Computed values

[ωB97M-V//ωB97X-D3(BJ)] vapor-phase conversion of Pt(CH3)2(CO)2 and AlCl3 into Pt(CH3)Cl(CO)2 and Al(CH3)Cl2 by exchange of ligands (remark: not checked against measurements): molar reaction enthalpy ΔrH at T = 298 K = 36.5 kJ mol⁻¹, Gibbs free energy change for the reaction at 100 °C and 1 bar = 30.5 kJ mol⁻¹, Gibbs free energy change for the reaction at 200 °C and 1 bar = 29.1 kJ mol⁻¹, Gibbs free energy change for the reaction at 300 °C and 1 bar = 27.7 kJ mol⁻¹, Gibbs free energy change for the reaction at 400 °C and 1 bar = 26.4 kJ mol⁻¹
[r2SCAN] amorphous In-Ga-Zn oxide (In:Ga:Zn = 1:2:1), Ga atom (bonded to 4 O; 3.42 Å from the defect) at interstitial H (charge +1; as a hydroxyl; nearest metals In at 2.7 Å, Ga at 2.9 Å, In at 2.9 Å, Ga at 3.2 Å and Ga at 3.3 Å) (remark: not checked against measurements; a learned potential made the glass; includes a lasting rearrangement of the glass; without the cell's charged background, about 0.2 eV higher per unit of positive charge; with the core hole its sign may differ): initial-state Ga 1s core-level binding energy shift relative to the Ga average in the defect-free film = 0.27 eV, initial-state contribution to the Ga 1s binding energy shift, referenced to the same atom with no defect present = -0.01 eV
[HSE06 (partly with r2SCAN force constants) + T-matrix and Boltzmann transport] B1 N1 in No. 216, Cl at the N position (ClN), defect charge +1, spin moment 1 μB, phonon-electron scattering not included (remark: the same calculation in r2SCAN missed its lab check on dopants that give free carriers; the defect's scattering is probably a little low; leaves out scattering by the defect's spin or reorientation): κL at room temperature with 1 × 10¹⁷ defects/cm³ = 903 W/mK, phonon heat conductivity for 1 × 10¹⁸ defects per cubic centimetre at room temperature = 882 W/mK, κph (T = 300 K, n_def = 1 × 10¹⁹ cm⁻³) = 753 W/mK, κph (T = 300 K, N_def = 1 × 10²⁰ cm⁻³) = 438 W/mK, phononic thermal conductivity at room temperature with 1 × 10²¹ defects per cubic centimetre = 186 W/mK
[LC-ωPBE-D3(BJ)/SMD//B3LYP-D4 with no outer waters] ligand exchange reaction [Co(NH3)2(H2O)4]²⁺ + NH3 → [Co(NH3)3(H2O)3]²⁺ + H2O in water (remark: the same calculation in ωB97M-V/SMD missed its lab check; the method's mean absolute error on like measurements is 8.8 log units): log10 of the stability constant at 25 °C = 4.6
[optB88-vdW//r2SCAN+rVV10] amorphous HfO2 with 6.7×10¹⁴ OH/cm², reaction O-H* + Hf(MeCp)2Me2 → O-Hf(MeCp)2Me* + CH4 (Hf(MeCp)2Me2 = dimethylbis(methylcyclopentadienyl)hafnium), 1.19 nm² surface unit cell (remark: r2SCAN+rVV10 missed its lab check on barriers; a higher saddle may lie on the way; an approximate top, which may be no true saddle; crowded by its periodic images; one patch of a glass that a learned potential made): activation energy Ea referenced to the adsorbed state = 0.94 eV
[r2SCAN+rVV10 on rescaled PBEsol geometries] Co1 Si2, B step edge (close-packed, triangular microfacet) on the (111) face, fluorite phase, monolayer step from vicinal (553), unreconstructed 14.1 Å terraces topped by an intact Si-Co-Si triple layer, edge termination ranked second in stability by PBEsol at the middle of the chemical potential range, its most undercoordinated atom Si with 4 neighbors, 1 extra Si per repeat unit beyond bulk and terraces (remark: rough, as it depends on the slab's thickness; such dipoles came out smaller than the few measured ones): step-induced dipole moment μ per edge repeat (μ > 0 lowers the work function) = 0.012 D
[RPBE + defect scattering theory] Nb3Al in Pm-3n, interstitial C (remark: not checked against measurements; the lattice has imaginary phonons in one or more functionals; may not be converged with the cell's size; may depend on the cell's size): specific residual resistivity (dilute limit) = 51.8 μΩ cm per at.%
[r2SCAN with semicore states] non-crystalline In–Ga–Zn oxide with [In]:[Ga]:[Zn] = 2:3:1, O atom (bonded to 3 Ga at 1.87 to 1.99 Å), defect-free quenched configuration #2 (remark: such values missed their lab check; a learned potential made the glass): ¹⁷O C_Q = 5.61 MHz
[r2SCAN+rVV10 with HSE06 band edges] 2H-WSe2, interstitial Na (Na(i)) (remark: a lower state may be missing): maximum stable charge state = 1 e, minimum stable charge state = 0.00 e
[B2GP-PLYP-D3(BJ)//ωB97X-D3(BJ)] Si3H8 → SiH(SiH3)2 + H (gas phase) (remark: not checked against measurements): dissociation energy at 0 K = 3.57 eV
[HSE06 (relaxed in HSE06)] F on O's site in amorphous Ga-Zn oxide (Ga:Zn = 1:2), at an O site originally bonded to Ga at 1.86 Å, Ga at 1.87 Å, Zn at 2.00 Å (remark: a learned potential made the glass; not checked against measurements; one site in one model): energy change on filling the oxygen vacancy from ½F2 (charge 0 before and +1 after, Fermi level at the conduction band edge, negative if favourable) = -3.89 eV, energy change on filling the oxygen vacancy from ½F2 (charge +2 before and +1 after, Fermi level at the conduction band edge, negative if favourable) = -4.62 eV
[HSE06-D3(BJ)//r2SCAN+rVV10] silanol-terminated SiO2(101) in the α-cristobalite structure, αOH = 4.9 OH/nm² (single silanols only), reaction O-Zr(NMe2)3* + H2O → O-Zr(NMe2)2(OH)* + HNMe2 (co-reactant's ligand exchange; following O-H* + Zr(NMe2)4 → O-Zr(NMe2)3* + HNMe2; the grafted Zr is bonded to one O and one OH of the surface), surface cell area 1.63 nm² (remark: r2SCAN+rVV10 missed its lab check on barriers; a barrierless path may exist; a lower path may exist; other bonds change too; the starting surface has a lower form): forward barrier from the beginning of the reaction path = 0.12 eV, apparent barrier referenced to separated reactants = -0.85 eV, reverse barrier from the adsorbed products = 0.51 eV